{"compound": "Al2WO6", "space_group": "P42/mnm", "system": "element: O", "method": "r2SCAN+U", "formation energy of a surface O vacancy [eV]": 2.12}
{"compound": "Hf5Se", "space_group": "C2/m, no. 12", "method": "DFT-r2SCAN", "average volume per atom [A^3/atom]": 21.0}